DFT results

## Ta3Nb2VN6 in P-6
r²SCAN+rVV10 results
remark: doubtful: it includes the strain energy of another functional's geometry
energy of mixing from TaNbN2 and TaVN2 in the P-6 structure: 15.96 meV/atom